Crystal; Symmetry; Case; Method; Remark; Magnetic moment [μ_B/atom]; experiment
NbIr; -; (101) surface slab, approximately 9 Å thick, with Mn on the outermost Nb sites; HISS; -; 0.9; -
Fe3Pt2Ni5; P2/m; -; TASK; -; 1.4; -
TiAu2; I4/mmm; (101) surface, 9.5 Å film; vdW-DF2; -; 0.2; -
ScTiGe4; -; (010) surface slab, thickness: approx. 9 Å, indexing: ordered cell, substitution: La for outermost Sc; HSE06 hybrid DFT; -; 0.1; -
Co3Zn; R-3m; (10-10) slab, 6.5 Å thick film; HSEsol; -; 1.4; -
CrAl4; -; (101) surface slab, thickness ≈ 12 Å, indexed as {215} in the underlying tetragonal cell; vdW-DF-cx; doubtful; 0.1; -
PtFeO2; R-3m; -; TM; -; 0.9; -
1T-Li2NiO2; -; (0001) slab, 9.9 Å thick film; HSE12s; -; 0.4; -
V3Se3S; Cm; -; DFT (PBEsol); doubtful: it relaxed to a cell whose proportions differ from the given one's by over 8%; 0.3; -
Ti3CoSi2; Pnnm; (100) slab, 12.6 Å thick film; DFT (PBEsol); -; 0.1; -
Ti3In; Fm-3m; (110) slab, 6.9 Å thick film; r2SCAN meta-GGA; doubtful: the cell's symmetry or starting geometry may have kept it from a lower structure; 0.9; -
TaCrB4; P6/mmm; (11-20) slab, 7.6 Å thick film; r2SCAN meta-GGA; -; 0.2; -
MnFe; R-3m; -; MS1; doubtful: the cells may be in different spin or electronic states, so their differences needn't come from the stated change; 0.7; -
VSnPtSe6; Cm; 2D sheet, 1 ML; rVV10; -; 0.1; -
Co4NiCu; P3m1; (11-20) surface, 6.1 Å film; DFT (PBEsol); -; 1.3; -
Mn2Bi3; R-3c; (0001) surface, 8.7 Å film; HSE12; -; 1.6; -
Mg2ZnCoF8; P-1; -; DFT (PBEsol); -; 0.2; -
Fe2Al3; I4/mmm; (001) surface, 21.4 Å film; WC; -; 0.0; -
MnFe3CoNi; P4mm; (110) slab, 3.5 Å thick film; HSE06 hybrid DFT; -; 2.7; -
CoPd; P-6m2; -; r2SCAN meta-GGA; -; 1.1; CoPd (Fm-3m): saturation moment per atom 1.16 μB (extrapolated to 0 K and infinite field, magnetic induction)
MgPt2Ni; I4/mmm; (100) slab, 3.9 Å thick film; HSE06 hybrid DFT; -; 0.4; -
MnNi2Al3; -; (110) surface slab, approximately 8 Å thick, with Zn on the outermost Al sites; HSEsol; -; 0.6; -
CoPd3; P4/mmm; -; DFT (PBEsol); -; 0.7; CoPd3 (phase not stated): saturation moment per atom 0.85 μB (extrapolated to 0 K and infinite field, magnetic induction)
ZrFeH; Pmma; -; r²SCAN+rVV10; -; 0.4; -
Ba6Os2N6O; R-3; -; HSE06 hybrid DFT; doubtful: the cells may be in different spin or electronic states, so their differences needn't come from the stated change; 0.1; -
MnAl; Pm-3m; -; DFT (PBEsol); -; 0.9; -
ScFeSi; I4/mmm; (100) slab, 3.8 Å thick film; PBEsol+SOC; -; 0.5; -
OsAl; -; (110) surface slab, approximately 11 Å thick, with Fe on the outermost Os sites; r2SCAN meta-GGA; -; 0.5; -
Co2NiAg; P4mm; -; AM05; -; 0.9; -
Hf6AgSb2; -; (10-10) surface slab, thickness: approx. 13 Å, indexing: ordered cell, substitution: Ti for outermost Hf; r2SCAN meta-GGA; -; 0.3; -
CoPt3; R-3m; (11-20) surface, 8.2 Å film; SOGGA; -; 0.8; -
MnTiVS4; Cm; (010) slab, 6.5 Å thick film; DFT (PBEsol); doubtful; 0.4; -